Within HSE, Cs2InVBr6 in Fm-3m is found to have a maximum absolute site-projected moment within V spheres of 1.89 Bohr magnetons.
Within HSE, CsRb₂UCl₆ in No. 14 is found to have a maximum absolute site-projected moment within U spheres of 2.72 Bohr magnetons.
YAg₆F₁₂ in No. 148 was studied in HSE, where its maximum absolute site-projected moment within Ag spheres equals 0.33 Bohr magnetons and its maximum absolute site-projected moment within F spheres equals 0.13 Bohr magnetons.
Ti₃AtCl₇ in No. 8 was studied in HSE, where its maximum absolute site-projected moment within Ti spheres equals 1.14 Bohr magnetons.
Within HSE, Tl₂MnAcCl₈ in No. 2 is found to have a maximum absolute site-projected moment within Mn spheres of 3.69 Bohr magnetons.
Within HSE, TiVO4 in Pmn21 is found to have a maximum absolute site-projected moment within V spheres of 0.75 Bohr magnetons.
Within HSE, NaYCo2F8 in Cmmm is found to have a maximum absolute site-projected moment within Co spheres of 2.65 Bohr magnetons.
Within HSE, K₂Li₃FeO₄ in No. 14 is found to have a maximum absolute site-projected moment within Fe spheres of 3.74 Bohr magnetons and a maximum absolute site-projected moment within O spheres of 0.20 Bohr magnetons.
Ce₂TiPdAs₂O₂ in No. 115 was studied in HSE, where its maximum absolute site-projected moment within Ce spheres equals 0.92 Bohr magnetons.
RbAgCoCl₆ in No. 5 was studied in HSE, where its maximum absolute site-projected moment within Co spheres equals 2.69 Bohr magnetons, its maximum absolute site-projected moment within Ag spheres equals 0.63 Bohr magnetons and its maximum absolute site-projected moment within Cl spheres equals 0.23 Bohr magnetons.
Within HSE, LiAgRhF₆ in No. 163 is found to have a maximum absolute site-projected moment within Rh spheres of 0.51 Bohr magnetons and a maximum absolute site-projected moment within Ag spheres of 0.15 Bohr magnetons.
K2NiIO6 in C2/m was studied in HSE, where its maximum absolute site-projected moment within Ni spheres equals 0.87 Bohr magnetons.
Within HSE, Ni₇(TeO₃)₆Cl₂ in No. 148 is found to have a maximum absolute site-projected moment within Ni spheres of 1.72 Bohr magnetons.
Measurements on Fe3(PO4)2·4H2O (P21/c) find an ordered moment of 4.6 μB (for Fe, neutron diffraction). Fe₃(PO₄)₂·4H₂O in No. 14 was studied in HSE, where its maximum absolute site-projected moment within Fe spheres equals 3.48 Bohr magnetons.
pyrite-type RuO₂ was studied in HSE, where its maximum absolute site-projected moment within Ru spheres equals 1.07 Bohr magnetons.
K2Ni3PdF12 in R-3m was studied in HSE, where its maximum absolute site-projected moment within Ni spheres equals 1.74 Bohr magnetons.
Pm₅Co₂O₁₂ in No. 12 was studied in HSE (remark: 4f moments left out), where its maximum absolute site-projected moment within Co spheres equals 1.02 Bohr magnetons and its maximum absolute site-projected moment within O spheres equals 0.30 Bohr magnetons.
BaYb2CoO5 in Pnma was studied in HSE, where its maximum absolute site-projected moment within Co spheres equals 2.51 Bohr magnetons and its maximum absolute site-projected moment within Yb spheres equals 0.98 Bohr magnetons.
Within HSE, Ba₃CoPu₂O₉ in No. 164 (remark: HSE06's gap comes out well under the semilocal one, so its electrons may have settled in another state) is found to have a maximum absolute site-projected moment within Pu spheres of 2.89 Bohr magnetons and a maximum absolute site-projected moment within Co spheres of 2.61 Bohr magnetons.
LaCeAl2O6 in R32 was studied in HSE, where its maximum absolute site-projected moment within Ce spheres equals 0.95 Bohr magnetons.
Within HSE, Mn₄(P₄O₁₃)(PO₄)(P₂O₇) in No. 2 is found to have a maximum absolute site-projected moment within Mn spheres of 3.33 Bohr magnetons.
Within HSE, Li₂CuMgF₆ in No. 1 is found to have a maximum absolute site-projected moment within Cu spheres of 0.83 Bohr magnetons.
Within HSE, Sr₂AlIrO₆ in No. 225 is found to have a maximum absolute site-projected moment within Ir spheres of 0.86 Bohr magnetons and a maximum absolute site-projected moment within O spheres of 0.10 Bohr magnetons.
Within HSE, KCr₂F₁₂ in No. 2 is found to have a maximum absolute site-projected moment within Cr spheres of 0.52 Bohr magnetons.
Within HSE, Rb2MnCl2F2 in I4/mmm is found to have a maximum absolute site-projected moment within Mn spheres of 4.35 Bohr magnetons.
Within HSE, CuC10N2H6I4Cl2 in P-1 is found to have a maximum absolute site-projected moment within Cu spheres of 0.65 Bohr magnetons.
Within HSE, CaNbWO6 in Pc is found to have a maximum absolute site-projected moment within W spheres of 0.36 Bohr magnetons.
higher manganese silicide Mn₄Si₇ was studied in HSE, where its maximum absolute site-projected moment within Mn spheres equals 2.03 Bohr magnetons.
TlMo₃O₈ in No. 12 was studied in HSE, where its maximum absolute site-projected moment within Mo spheres equals 1.60 Bohr magnetons.
Within HSE, Li₂ScTiO₄ in No. 44 is found to have a maximum absolute site-projected moment within Ti spheres of 0.67 Bohr magnetons.
Ni₂ScTe₃ in No. 11 was studied in HSE, where its maximum absolute site-projected moment within Ni spheres equals 1.03 Bohr magnetons.
Within HSE, Cs₂CuF₄ in No. 139 is found to have a maximum absolute site-projected moment within Cu spheres of 0.78 Bohr magnetons.